Simulation summary

| Crystal | Space group | Method | Bulk modulus B0 [GPa] |
|---|---|---|---|
| tetragonal Sr₂MgAu₄Al₃ | P4̄m2 | r²SCAN | 75 |
| Ti2Zn5Sn | Pbam | r²SCAN | 110 |
| hexagonal ZrTe₂ | P6₃mc | r2SCAN+rVV10 | 26 |
| tetragonal SrSc₄Pt₅ | P4/mmm | r²SCAN | 120 |